- CuAu-type In₀.₅Ga₀.₅As, biaxially strained by -1.5% in the (001) plane: r2SCAN energy difference ΔE with respect to the unstrained lattice 3.647 meV/atom, average in-plane stress (tensile positive) -1.508 GPa
- ordered SrZr₀.₅Ti₀.₅O₃ in I4/m, tetragonal, strained +3.6% in shear between [100] and [001]: rigid-ion Morse (force field) energy difference ΔE with respect to the unstrained lattice 4.850 meV/atom, shear stress component 3.343 GPa
- ordered Ge₀.₆₂₅Si₀.₃₇₅ in P3m1, trigonal, uniaxial [11-20] strain of +0.5%: PW91 energy difference ΔE with respect to the unstrained lattice 0.234 meV/atom, uniaxial stress (tension positive) 0.669 GPa
- Nb4S3Se5 in P3m1, +1.5% biaxial strain in the (0001) plane: GFN1-xTB (tight binding) energy difference ΔE with respect to the unstrained lattice 3.217 meV/atom, average in-plane stress (tensile positive) 1.699 GPa
- NaSb in P21/c, -0.8% biaxial strain in the (100) plane: PET-MAD-S 1.6+D3(BJ) (machine-learned potential) energy difference ΔE with respect to the unstrained lattice 0.640 meV/atom, average in-plane stress (tensile positive) -0.460 GPa
- In₂Ni₃Sb₂ in Cm, monoclinic, biaxially strained by +3% in the (010) plane: PET-OMat-S (machine-learned potential) energy difference ΔE with respect to the unstrained lattice 12.26 meV/atom, average in-plane stress (tensile positive) 3.354 GPa
- ordered Zr₀.₅Ti₀.₅O₂ in I-4m2, tetragonal, biaxially strained by +3% in the (001) plane: PBE energy difference ΔE with respect to the unstrained lattice 17.49 meV/atom, average in-plane stress (tensile positive) 7.255 GPa
- AlGaNAs in P3m1, trigonal, uniaxial [11-20] strain of +2.4%: MACE-MPA-0 (machine-learned potential) energy difference ΔE with respect to the unstrained lattice 2.914 meV/atom, uniaxial stress (tension positive) 2.429 GPa